Computed values

Task: estimate the r2SCAN+rVV10 result for TiO2 in the rutile structure with Y on 2 of the Ti sites and 1 O site left vacant in 8 formula units (energetically preferred among sampled configurations, (110) thin film coherent with IrO2, Cm structure, axes a ≤ b of the rutile parent cell) (remark: not checked against measurements; the rutile cell may be better seen as another phase, as it has trigonal-prismatic sites; the rutile cell is partly reconstructed; for one orientation of the dopants).
Answer: formula unit volume Vfu 34.00 Å^3 and max. cell-angle deviation from 90° 10.4 degrees